First-principles data

YAl3N4 in Cm, Ba on Al's site, an ordered alloy, on the 2a site with 4 N neighbours at a mean 1.96 Å / DFT-HSE06 (remark: the host's gap may be too narrow; not checked against measurements) / (0/−) charge transition level above the VBM 0.63 eV / (0/−) charge transition level below the CBM 3.10 eV